DFT results

compound & symmetry & system & theory & remark & result & observed \\
\hline
Bi$_{2}$S$_{2}$ICl & Pmn2$_{1}$, no. 31 & - & SevenNet-0+D3(BJ) (machine-learned potential) & - & bulk modulus K 22 GPa & - \\
Sn2Si4C5Ge & Cm & neutral C vacancy (site 4 of 5), 36-atom cell, from the pure elements & r2SCAN+D3(BJ)-ATM+SOC & doubtful: it includes the strain energy of another functional's geometry & defect formation enthalpy ΔH$_{f}$ 1.51 eV & - \\
Sr$_{2}$TiNbO$_{6}$ & P4/mmm, no. 123 & Pb$_\text{Ti}$, 1 in every 4 substituted & r2SCAN meta-GGA & - & a 5.742 Å; unit-cell parameter c 4.063 Å; relative variation of the volume per atom 6.611 % & - \\
Ta$_{2}$Nb$_{3}$VN$_{6}$ & P3, no. 143 & - & DFT-LDA & - & DOS near E$_{F}$ (about ±0.4 eV) 0.209 states/eV per atom; Ta$_{5}$VN$_{6}$–Nb$_{5}$VN$_{6}$ mixing energy (P-6 endmembers as reference) 4.368 meV atom⁻¹ & - \\
rocksalt PbTe(001) slab & - & 9.6-Å-thick slab & HSE03 & - & electron affinity χ 3.60 eV & PbTe (Fm-3m): electron affinity 4.6 eV \\
SnSiC$_{2}$ & Cm, no. 8 & - & PBE+D3 & doubtful: it includes the strain energy of another functional's geometry & SiC–SnC mixing energy (P63mc endmembers as reference) 41.38 meV atom⁻¹ & - \\
TiTaNbO6 & C2/m & neutral Nb-on-Ta antisite (site 1 of 2), 36-atom cell & r2SCAN meta-GGA & - & DOS near E$_{F}$ (about ±0.4 eV) 0.297 states/eV per atom & - \\
HfZr$_{2}$Ti$_{2}$N$_{5}$ & Immm, no. 71 & - & RPBE & - & E$_{f}$ -1.73 eV per atom & - \\